First-principles data

* gaseous MoCp(CO)2(NO)⁺, doublet, cation of: dicarbonyl(cyclopentadienyl)(nitrosyl)molybdenum: ωB97X-D3(BJ) largest C-Mo-N angle 92 degrees, Cp-Mo-N angle 125 degrees